Simulation summary

Calculations on the reaction Hf(NMe2)4 → Hf(NMe2)3* + NMe2* (Hf(NMe2)4 = tetrakis(dimethylamido)hafnium) at a full inhibitor layer of acetone (bound by acetone → C3H5O* + ½ H2; 4.7 per nm²) on bare W(110) (1.48 nm² cell, gas at 10 Pa) with transition-state theory on r2SCAN+rVV10 (remark: not checked against measurements; a structure isn't fully relaxed; from a constrained structure, not a true saddle; with estimated vibrations) yield a base-10 logarithm of the Arrhenius A factor for reaction from the adsorbed precursor state in s⁻¹ at 250 °C of 8.2 and a lg(k/s⁻¹) for the reaction starting from the adsorbed state, 250 °C of -25.0. With transition-state theory on r2SCAN+rVV10, we obtain for the reaction WOCl4 → WOCl3* + Cl* at a full inhibitor layer of aniline (bound by aniline + OH* → C6H6N* + H2O; 4.5 per nm²) on amorphous Al2O3 surface bearing 7.2 OH groups per nm² (1.11 nm² cell, gas at 10 Pa) (remark: not checked against measurements; from a constrained structure, not a true saddle; one patch of a glass that a learned potential made; the slab has a lower form; with estimated vibrations) a base-10 logarithm of the Arrhenius A factor for reaction from the adsorbed precursor state in s⁻¹ at 400 °C of 11.2 and a lg(k/s⁻¹) for the reaction starting from the adsorbed state, 400 °C of -20.8. With transition-state theory on r2SCAN+rVV10, we obtain for the reaction [C8H18O3P]* + Ru(tmm)(CO)3 → [C8H18O3P]Ru(tmm)(CO)2* + CO (Ru(tmm)(CO)3 = tricarbonyl(trimethylenemethane)ruthenium) at a full inhibitor layer of octylphosphonic acid (bound by OctPO3H2 → PC8H18O3* + ½ H2; 5.7 per nm²), less one molecule per cell, on clean ruthenium (0001) surface (1.57 nm² cell, gas at 10 Pa) (remark: not checked against measurements; from a constrained structure, not a true saddle; the reference layer relaxed to a lower form; with estimated vibrations) a base-10 logarithm of the Arrhenius A factor for reaction from the adsorbed precursor state in s⁻¹ at 250 °C of 12.5 and a lg(k/s⁻¹) for the reaction starting from the adsorbed state, 250 °C of -33.0. Calculations on the reaction [C6H5N]H* + Hf(NMe2)4 → [C6H5N]Hf(NMe2)3* + HNMe2 (Hf(NMe2)4 = tetrakis(dimethylamido)hafnium) at a full inhibitor layer of aniline (bound by aniline + OH* → C6H6N* + H2O; 4.6 per nm²), less one molecule per cell, on hydroxylated (-111) surface of monoclinic HfO2 with terminal and bridging OH coverages of 2.3 and 2.3 nm⁻², respectively (1.31 nm² cell, gas at 10 Pa) with transition-state theory on r2SCAN+rVV10 (remark: not checked against measurements; from a constrained structure, not a true saddle; with estimated vibrations) yield a base-10 logarithm of the Arrhenius A factor for reaction from the adsorbed precursor state in s⁻¹ at 250 °C of 6.5 and a lg(k/s⁻¹) for the reaction starting from the adsorbed state, 250 °C of -30.9. Calculations on the reaction O-H* + Ta(NtBu)(NMe2)3 → O-Ta(NHtBu)(NMe2)3* (Ta(NtBu)(NMe2)3 = (tert-butylimido)tris(dimethylamido)tantalum) at a full inhibitor layer of (dimethylamino)trimethylsilane (bound by SiMe3(NMe2) + H* → SiC3H9* + C2H7N; 2.8 per nm²) on amorphous SiO2 with 4.1 OH per nm² (1.45 nm² cell, gas at 10 Pa) with transition-state theory on r2SCAN+rVV10 (remark: not checked against measurements; one patch of a glass that a learned potential made; the slab has a lower form; with estimated vibrations) yield a base-10 logarithm of the Arrhenius A factor for reaction from the adsorbed precursor state in s⁻¹ at 250 °C of 11.7 and a lg(k/s⁻¹) for the reaction starting from the adsorbed state, 250 °C of -11.0. Calculations on the reaction Mo(CO)6 → MoC6O6* (in which its C bonds to the surface's N) on bare TiN(100) (1.16 nm² cell, gas at 10 Pa) with transition-state theory on r2SCAN+rVV10 (remark: this method missed its lab check on sticking probabilities; with estimated vibrations) yield a base-10 logarithm of the Arrhenius A factor for reaction from the adsorbed precursor state in s⁻¹ at 250 °C of 13.0 and a lg(k/s⁻¹) for the reaction starting from the adsorbed state, 250 °C of 5.6. Calculations on the reaction [C7H7N]H* + Ru(EtCp)2 → [C7H7N]Ru(EtCp)* + EtCpH (Ru(EtCp)2 = bis(ethylcyclopentadienyl)ruthenium) at a full inhibitor layer of p-toluidine (bound by toluidine → C7H8N* + ½ H2; 4.0 per nm²), less one molecule per cell, on clean copper (111) surface (1.48 nm² cell, gas at 10 Pa) with transition-state theory on r2SCAN+rVV10 (remark: not checked against measurements; a lower path may exist; a spectator ligand has slipped on or left its metal; with estimated vibrations) yield a base-10 logarithm of the Arrhenius A factor for reaction from the adsorbed precursor state in s⁻¹ at 250 °C of 13.9 and a lg(k/s⁻¹) for the reaction starting from the adsorbed state, 250 °C of -8.3. With transition-state theory on r2SCAN+rVV10, we obtain for the reaction [C5H4N]H* + Ru(EtCp)2 → [C5H4N]Ru(EtCp)* + EtCpH (Ru(EtCp)2 = bis(ethylcyclopentadienyl)ruthenium) at a full inhibitor layer of pyridine (bound by pyridine → C5H4N* + H*; 2.0 per nm²) on native oxide of molybdenum, modeled as amorphous MoO3 with 4.1 OH per nm² (1.46 nm² cell, gas at 10 Pa) (remark: not checked against measurements; a structure isn't fully relaxed; from a constrained structure, not a true saddle; its electronic state is in doubt; one patch of a glass that a learned potential made; with estimated vibrations) a base-10 logarithm of the Arrhenius A factor for reaction from the adsorbed precursor state in s⁻¹ at 250 °C of 14.1 and a lg(k/s⁻¹) for the reaction starting from the adsorbed state, 250 °C of -15.2. With transition-state theory on r2SCAN+rVV10, we obtain for the reaction [C6H17N2Si]* + Mo(cht)(CO)3 → [C6H17N2Si]Mo(cht)(CO)2* + CO (Mo(cht)(CO)3 = tricarbonyl(cycloheptatriene)molybdenum) at a full inhibitor layer of bis(dimethylamino)dimethylsilane (bound by SiMe2(NMe2)2 → SiC6H17N2* + ½ H2; 2.0 per nm²) on clean molybdenum (110) surface (1.54 nm² cell, gas at 10 Pa) (remark: not checked against measurements; an unconfirmed saddle; with estimated vibrations) a base-10 logarithm of the Arrhenius A factor for reaction from the adsorbed precursor state in s⁻¹ at 250 °C of 9.7. With transition-state theory on r2SCAN+rVV10, we obtain for the reaction Hf(OiPr)4 → Hf(OiPr)3* + OiPr* (Hf(OiPr)4 = tetraisopropoxohafnium) on clean platinum (111) surface (1.67 nm² cell, gas at 10 Pa) (remark: this method missed its lab check on sticking probabilities; its electronic state is in doubt; the saddle may be that of another motion; with estimated vibrations) a base-10 logarithm of the Arrhenius A factor for reaction from the adsorbed precursor state in s⁻¹ at 250 °C of 14.0 and a lg(k/s⁻¹) for the reaction starting from the adsorbed state, 250 °C of 6.5. With transition-state theory on r2SCAN+rVV10, we obtain for the reaction [C5H14NSi]* + CoCp(CO)2 → C5H5* + [C5H14NSi]Co(CO)2* (CoCp(CO)2 = dicarbonyl(cyclopentadienyl)cobalt) at a full inhibitor layer of (dimethylamino)trimethylsilane (bound by SiMe3(NMe2) → SiC5H14N* + ½ H2; 2.0 per nm²), less one molecule per cell, on clean cobalt (0001) surface (1.47 nm² cell, gas at 10 Pa) (remark: not checked against measurements; from a constrained structure, not a true saddle; with estimated vibrations) a base-10 logarithm of the Arrhenius A factor for reaction from the adsorbed precursor state in s⁻¹ at 250 °C of 13.1 and a lg(k/s⁻¹) for the reaction starting from the adsorbed state, 250 °C of -11.4. Calculations on the reaction Hf(NMe2)4 → Hf(NMe2)3* + NMe2* (Hf(NMe2)4 = tetrakis(dimethylamido)hafnium) at a full inhibitor layer of ethanol (bound by EtOH → C2H5O* + ½ H2; 7.8 per nm²) on bare cubic TaN(100), distorted (1.54 nm² cell, gas at 10 Pa) with transition-state theory on r2SCAN+rVV10 (remark: not checked against measurements; a structure isn't fully relaxed; from a constrained structure, not a true saddle; its electronic state is in doubt; the ideal slab's distortion is peculiar to this cell; the inhibitors move aside, over an unknown barrier; with estimated vibrations) yield a base-10 logarithm of the Arrhenius A factor for reaction from the adsorbed precursor state in s⁻¹ at 250 °C of 8.4 and a lg(k/s⁻¹) for the reaction starting from the adsorbed state, 250 °C of -35.4.